Task: estimate the HSE06 result for O vacancy in amorphous Al2O3 (mean over sites) (remark: this method missed its lab check; a learned potential made the glass).
Answer: vertical (Franck–Condon) -1 → 0 transition level above the VBM 3.91 eV, vertical charge transition level below the CBM, charge -1 to 0 1.57 eV, vertical (Franck–Condon) -2 → -1 transition level above the VBM 3.27 eV and vertical charge transition level below the CBM, charge -2 to -1 2.21 eV